{"formula": "PbCaLi₂Cl₆", "sg": "R3", "case": "neutral calcium-on-lithium antisite defect (site 2 of 2), relative to the pure elements, supercell of 30 atoms", "xc": "r²SCAN", "formation energy [eV]": -0.5}
{"formula": "CsClF₂", "sg": "R3̄m", "case": "neutral vacancy on the fluorine sublattice, supercell of 32 atoms", "xc": "HSE", "computed widest gap near the Fermi level [eV]": 3.356, "computed gap between filled and empty levels [eV]": 3.356, "net spin moment of the cell [μB]": 1, "largest spin moment on one atom [μB]": 0.473}
{"formula": "AlRhRuTi", "sg": "F4̄3m", "case": "(110) face, thickness t = 10.6 Å", "xc": "HSE", "computed band gap [eV]": 0.0}
{"formula": "Al₄BN₄P", "sg": "Cm", "xc": "r²SCAN", "mean distance from B to its 3 nearest neighbours [Å]": 1.657, "mean distance from Al to its 3 nearest neighbours [Å]": 1.936}
{"formula": "NiZn₂Li₃Na₃O₆", "sg": "P31m", "xc": "r²SCAN", "volume [Å³ per atom]": 11}
{"formula": "ZnLiKO₂", "sg": "C2/m", "case": "iron at the zinc position, on 1 of 6 sublattice sites", "xc": "r²SCAN", "lattice constant a [Å]": 10.76, "lattice constant b [Å]": 3.338, "lattice constant c [Å]": 8.213, "mean distance from the doped site to its 4 nearest neighbours [Å]": 2.029, "change in volume per atom [%]": 0.539}
{"formula": "NbSc₂NaN₄", "sg": "Fmm2", "xc": "r2SCAN+D3(BJ)", "computed band gap [eV]": 1.3}
{"formula": "Zn₄Ni₅Ir", "sg": "P4/mmm", "xc": "r²SCAN", "volume [Å³ per atom]": 12}
{"formula": "SnNa₂Br₄", "sg": "Cmmm", "case": "neutral vacancy on the bromine sublattice (4-fold site), supercell of 28 atoms", "xc": "LDA", "net spin moment of the cell [μB]": 0.996, "largest spin moment on one atom [μB]": 0.339}
{"formula": "AlCu₃Ni", "sg": "Cm", "xc": "r²SCAN", "lattice constant a [Å]": 4.486, "lattice constant b [Å]": 2.605, "lattice constant c [Å]": 10.31, "density [g/cm³]": 7.697, "mean distance to the nearest neighbour [Å]": 2.514, "mean distance from Cu to its 12 nearest neighbours [Å]": 2.565}
{"formula": "In₈AuPd₆", "sg": "R3̄", "case": "(112̄0) face, thickness t = 7.8 Å", "xc": "HSE", "density of states within about 0.2 eV of the Fermi level [states/eV per atom]": 0.347}
{"formula": "SrAg3Ga2", "sg": "C2/m", "case": "(100) surface, 14.8 Å film", "xc": "HSEsol", "density of states within about 0.2 eV of the Fermi level [states/eV per atom]": 0.334}
{"formula": "Sc₄As₂PSe", "sg": "P4/mmm", "xc": "MACE-MPA-0 (machine-learned potential)", "shear modulus (Hill average) [GPa]": 63.33, "Young's modulus (Hill average) [GPa]": 153.4, "highest zone-centre vibration of the computed cell [cm⁻¹]": 259.5, "energy of mixing from Sc4As3Se and Sc4P3Se in the Pm-3m structure [meV/atom]": 6.921, "Poisson's ratio (Hill average)": 0.211, "longitudinal speed of sound in a polycrystal [km/s]": 6.158}
{"formula": "Ag₂MgI₄", "sg": "I4̄2m", "xc": "GGA-PBEsol", "bulk modulus [GPa]": 14}
{"formula": "InGaS2Se", "sg": "Cm", "case": "(010) surface, 5.7 Å film", "xc": "LDA", "electron affinity [eV]": 4.3}
{"formula": "Mo₃Ta₂", "sg": "P4/mmm", "xc": "MACE-MPA-0 (machine-learned potential)", "remark": "without LO-TO splitting", "highest zone-center phonon frequency [cm⁻¹]": 239}